DFT results

formula  symmetry  case  functional  remark  result
Pt  Fm-3m  interstitial nitrogen diffusion, p(NH3) = p(H2) = 1 bar, assuming a dilute solution and no compound formation  r2SCAN + harmonic transition-state theory  this method missed its lab check on diffusivities; run without spin, though r2SCAN would give the crystal moments  log₁₀[Φ/(atoms m⁻¹ s⁻¹)] at 100 °C -36.0; log₁₀[Φ/(atoms m⁻¹ s⁻¹)] at 400 °C -9.3; log₁₀[Φ/(atoms m⁻¹ s⁻¹)] at 800 °C 3.3
Ni  Fm-3m  He migration by the interstitial mechanism, ferromagnetic, under 1 bar of He, as if the solution stayed dilute and no compound formed  PBEsol + harmonic transition-state theory on rescaled RPBE geometries and vibrations  not checked against measurements; rough, as the barrier is comparable to kT  log₁₀[Φ/(atoms m⁻¹ s⁻¹)] at 100 °C -47.2; log₁₀[Φ/(atoms m⁻¹ s⁻¹)] at 400 °C -18.5; log₁₀[Φ/(atoms m⁻¹ s⁻¹)] at 800 °C -5.3
Rh  Fm-3m  S migration by the interstitial mechanism, under 1 bar each of H2S and H2, as if the solution stayed dilute and no compound formed  r2SCAN + harmonic transition-state theory  not checked against measurements; the small cell strains the saddle, raising its energy  log₁₀[Φ/(atoms m⁻¹ s⁻¹)] at 100 °C -33.3; log₁₀[Φ/(atoms m⁻¹ s⁻¹)] at 400 °C -9.7; log₁₀[Φ/(atoms m⁻¹ s⁻¹)] at 800 °C 1.4
TiAl3  I4/mmm  interstitial nitrogen diffusion, direction of maximum diffusivity, lying in (001), in 1 bar NH3 + 1 bar H2, extrapolated from the dilute limit ignoring compound formation  r2SCAN+rVV10 + harmonic transition-state theory on rescaled r2SCAN geometries and vibrations  not checked against measurements; beyond the dilute limit, so only a formal value  log₁₀[Φ/(atoms m⁻¹ s⁻¹)] at 100 °C 8.6; log₁₀[Φ/(atoms m⁻¹ s⁻¹)] at 400 °C 15.3; log₁₀[Φ/(atoms m⁻¹ s⁻¹)] at 800 °C 18.7
Pd  Fm-3m  interstitial carbon diffusion, p(CH4) = p(H2) = 1 bar, assuming a dilute solution and no compound formation  RPBE + harmonic transition-state theory on rescaled r2SCAN geometries and vibrations  the same calculation in r2SCAN missed its lab check on diffusivities; run without spin, though r2SCAN would give the crystal moments; beyond the dilute limit, so only a formal value  log₁₀[Φ/(atoms m⁻¹ s⁻¹)] at 800 °C 15.9
Nb  Im-3m  C migration by the interstitial mechanism, under 1 bar each of CH4 and H2, as if the solution stayed dilute and no compound formed  r2SCAN+rVV10 + harmonic transition-state theory on rescaled r2SCAN geometries and vibrations  the same calculation in r2SCAN missed its lab check on diffusivities; beyond the dilute limit, so only a formal value  log₁₀[Φ/(atoms m⁻¹ s⁻¹)] at 100 °C 12.4; log₁₀[Φ/(atoms m⁻¹ s⁻¹)] at 400 °C 19.3; log₁₀[Φ/(atoms m⁻¹ s⁻¹)] at 800 °C 22.7
ZrB2  P6/mmm  H migration by the interstitial mechanism, no tunneling, in the fastest direction, within the (001) plane, under 1 bar of H2, as if the solution stayed dilute and no compound formed  RPBE + harmonic transition-state theory on rescaled r2SCAN geometries and vibrations  not checked against measurements  log₁₀[Φ/(atoms m⁻¹ s⁻¹)] at 100 °C -9.0; log₁₀[Φ/(atoms m⁻¹ s⁻¹)] at 400 °C 3.5; log₁₀[Φ/(atoms m⁻¹ s⁻¹)] at 800 °C 9.2
Mo3Al  Pm-3n  interstitial fluorine diffusion, P_F2 = 1 bar, hypothetical dilute solution with compound formation suppressed  RPBE + harmonic transition-state theory on rescaled r2SCAN geometries and vibrations  not checked against measurements  log₁₀[Φ/(atoms m⁻¹ s⁻¹)] at 100 °C -7.8; log₁₀[Φ/(atoms m⁻¹ s⁻¹)] at 400 °C 3.7; log₁₀[Φ/(atoms m⁻¹ s⁻¹)] at 800 °C 9.0
Pd2Si  P-62m  interstitial oxygen diffusion, along the fastest direction [001], p(O2) = 1 bar, assuming a dilute solution and no compound formation  r2SCAN + harmonic transition-state theory  not checked against measurements; one saddle of the network is mostly a move of host atoms, with an assumed prefactor; reaching this path from the most stable site may cost more; beyond the dilute limit, so only a formal value  log₁₀[Φ/(atoms m⁻¹ s⁻¹)] at 100 °C 11.4; log₁₀[Φ/(atoms m⁻¹ s⁻¹)] at 400 °C 14.4; log₁₀[Φ/(atoms m⁻¹ s⁻¹)] at 800 °C 15.8
W  Im-3m  interstitial fluorine diffusion, P_F2 = 1 bar, hypothetical dilute solution with compound formation suppressed  PBEsol + harmonic transition-state theory on rescaled r2SCAN geometries and vibrations  not checked against measurements  log₁₀[Φ/(atoms m⁻¹ s⁻¹)] at 100 °C -26.7; log₁₀[Φ/(atoms m⁻¹ s⁻¹)] at 400 °C -6.9; log₁₀[Φ/(atoms m⁻¹ s⁻¹)] at 800 °C 2.4
Co  P63/mmc  interstitial boron diffusion, ferromagnetic, along the fastest direction, in the (001) plane, B2H6 and H2 partial pressures of 1 bar each, assuming a dilute solution and no compound formation  PBEsol + harmonic transition-state theory on rescaled RPBE geometries and vibrations  the same calculation in RPBE missed its lab check on diffusivities; beyond the dilute limit, so only a formal value  log₁₀[Φ/(atoms m⁻¹ s⁻¹)] at 100 °C 8.1; log₁₀[Φ/(atoms m⁻¹ s⁻¹)] at 400 °C 17.1; log₁₀[Φ/(atoms m⁻¹ s⁻¹)] at 800 °C 21.3
ScAl  Pm-3m  interstitial fluorine diffusion, p(HF) = p(H2) = 1 bar, assuming a dilute solution and no compound formation  RPBE + harmonic transition-state theory on rescaled r2SCAN geometries and vibrations  not checked against measurements  log₁₀[Φ/(atoms m⁻¹ s⁻¹)] at 100 °C 4.7; log₁₀[Φ/(atoms m⁻¹ s⁻¹)] at 400 °C 10.7; log₁₀[Φ/(atoms m⁻¹ s⁻¹)] at 800 °C 13.5
Mo  Im-3m  interstitial chlorine diffusion, P_Cl2 = 1 bar, hypothetical dilute solution with compound formation suppressed  r2SCAN + harmonic transition-state theory  not checked against measurements  log₁₀[Φ/(atoms m⁻¹ s⁻¹)] at 100 °C -68.5; log₁₀[Φ/(atoms m⁻¹ s⁻¹)] at 400 °C -30.2; log₁₀[Φ/(atoms m⁻¹ s⁻¹)] at 800 °C -12.4
RuSi  Pm-3m  interstitial oxygen diffusion, P_O2 = 1 bar, hypothetical dilute solution with compound formation suppressed  r2SCAN + harmonic transition-state theory  not checked against measurements; reaching this path from the most stable site may cost more  log₁₀[Φ/(atoms m⁻¹ s⁻¹)] at 100 °C -12.7; log₁₀[Φ/(atoms m⁻¹ s⁻¹)] at 400 °C 0.9; log₁₀[Φ/(atoms m⁻¹ s⁻¹)] at 800 °C 7.3
RuO2  P42/mnm  H migration by the interstitial mechanism, no tunneling, in the fastest direction, along [001], under 1 bar of H2, as if the solution stayed dilute and no compound formed  RPBE + harmonic transition-state theory on rescaled r2SCAN geometries and vibrations  not checked against measurements; run without spin, though r2SCAN would give the crystal moments  log₁₀[Φ/(atoms m⁻¹ s⁻¹)] at 100 °C 8.2; log₁₀[Φ/(atoms m⁻¹ s⁻¹)] at 400 °C 13.2; log₁₀[Φ/(atoms m⁻¹ s⁻¹)] at 800 °C 15.6
TiAl  P4/mmm  interstitial hydrogen diffusion, tunneling neglected, fastest direction, which lies in the (001) plane, at 1 bar H2, assuming a dilute solution and no compound formation  r2SCAN+rVV10 + harmonic transition-state theory on rescaled r2SCAN geometries and vibrations  not checked against measurements; run without spin, though r2SCAN would give the crystal moments; beyond the dilute limit, so only a formal value  log₁₀[Φ/(atoms m⁻¹ s⁻¹)] at 100 °C 13.4